Simulation summary

Compound & Method & Remark & Activation barrier from the adsorbed reactant [eV] \\
\hline
Ta(NH2)F2* dissociation to Ta(NH)F2* + H* over ε-TaN(10-11) with N termination & rev-vdW-DF2 & this method missed its lab check & 1.05 \\